Compound  Space group  System  Method  Remark  Result
PrMn3C2  P6/mmm  on the lattice of PrRu3C2  DFT (LDA)  doubtful  density of states within about 0.2 eV of the Fermi energy 2.054 states/eV per atom
TiMo  Pm-3m, no. 221  -  DFT-PBE  -  density of states within about 0.2 eV of the Fermi energy 1.752 states/eV per atom; average Fermi velocity 4.217 10⁵ m/s; relative total energy (Cmme phase taken as zero) -23.27 meV atom⁻¹
NbMo  Cmmm  -3% biaxial strain in the (001) plane  DFT-PBEsol  -  density of states within about 0.2 eV of the Fermi energy 0.589 states/eV per atom; average Fermi velocity 7.887 10⁵ m/s; E_strain 32.72 meV atom⁻¹; average in-plane stress (tensile positive) -11.06 GPa
CrWN2  Pmm2, no. 25  -2% uniaxial deformation along [010]  DFT-PBEsol  -  density of states within about 0.2 eV of the Fermi energy 0.603 states/eV per atom; average Fermi velocity 3.422 10⁵ m/s; E_strain 7.739 meV atom⁻¹; σ (uniaxial, tension positive) -13.79 GPa
Mn2NiCuSb2  R3m, no. 160  +0.8% uniaxial deformation along [0001]  DFT-PBE  -  density of states within about 0.2 eV of the Fermi energy 0.342 states/eV per atom; spin polarization near the Fermi level 5.65 %; maximum atom-resolved spin moment 3.991 μB
TiHf2C2N  I4mm, no. 107  -1.5% uniaxial deformation along [110]  DFT-PBE  -  density of states within about 0.2 eV of the Fermi energy 0.225 states/eV per atom
GeSb2Te4 (GST124)  R-3m, no. 166  -  LAK  -  density of states within about 0.2 eV of the Fermi energy 0.267 states/eV per atom
In5N3As2  I-4m2, no. 119  -  DFT-PBE  -  density of states within about 0.2 eV of the Fermi energy 0.157 states/eV per atom